Simulation summary

[r²SCAN] Ba3Pd4Sn4 intermetallic [Immm, orthorhombic]: 5d-projected local density of states at the Fermi level per eV per barium atom = 0.48, 4d-projected local density of states at the Fermi level per eV per palladium atom = 0.27, 5s-projected local density of states at the Fermi level per eV per tin atom = 0.045, 5p-projected local density of states at the Fermi level per eV per tin atom = 0.81
[r²SCAN] beta-CuPd: 4d-projected local density of states at the Fermi level per eV per palladium atom = 0.50, 3d-projected local density of states at the Fermi level per eV per copper atom = 0.44
[r²SCAN] manganese sulfide (Mn2S3) [C2/m, monoclinic]: 3d-projected local density of states at the Fermi level per eV per manganese atom = 0.22, 3p-projected local density of states at the Fermi level per eV per sulfur atom = 0.27
[r²SCAN] DyAl [Pbcm]: 5d-projected local density of states at the Fermi level per eV per dysprosium atom = 0.76, 3p-projected local density of states at the Fermi level per eV per aluminum atom = 0.22